Q: What does r2SCAN meta-GGA give for Ti at the Σ5 symmetric tilt grain boundary on the (210) plane with [001] tilt axis in fcc Al (most open Al substitutional site, solute coverage 1/0.89 nm⁻²) (remark: this method missed its lab check; may depend on the cell's size)?
A: The segregation energy from a substitutional site in bulk Al (negative if bound) is 0.20 eV.